DFT results

| formula | symmetry | case | method | remark | highest Γ-point phonon frequency [1/cm] |
|---|---|---|---|---|---|
| AgNi2AlO4 | I-42m | -1.2% biaxial strain in the (110) plane | r2SCAN meta-GGA | doubtful: the cells may differ in a second way, such as a distortion that only some of them made, so their differences needn't come from the stated change; without LO-TO splitting | 719 |
| MnNiCu | I4mm | - | MACE-MPA-0 (machine-learned potential) | without LO-TO splitting | 223 |